Simulation summary

Q: What does r2SCAN meta-GGA give for a (311)-oriented Sc3Rh5B2 surface (P4/mbm)?
A: The γ_surf is 2.10 J/m^2.

Task: estimate the r2SCAN+rVV10 result for a (0001)-oriented Nb2CCl2 surface (P-3m1).
Answer: γ_surf 0.16 J/m^2